DFT results

alpha-iron(III) oxide by r2SCAN+U+rVV10 → maximum magnetic moment on an individual atom 3.88 μ_B, saturation magnetic polarisation J_s 0.00 T, energy of the lowest non-ferromagnetic order relative to the ferromagnetic state -259.8 meV per magnetic atom; vs expt.: ordered moment 4.9 μB (α, for Fe, 4.2 K), saturation magnetisation 0.00276 T (hematite (α), weak moment from spin canting)